DFT results

Calculations on a (110) film of HfCd (about 9 Å thick ({100} on the underlying cubic axes), with Ga for the outermost Cd) with DFT-PBEsol yield a vacuum work function of 3.92 eV.

Calculations on a (100)-oriented tetragonal hafnium(IV) oxide surface (7.0 Å thick) with DFT (LDA) yield an average nearest-neighbor distance ⟨dNN⟩ of 1.989 Å, a slab thickness between the outermost nuclei of 5.590 Å and a shortest interatomic contact of 1.973 Å.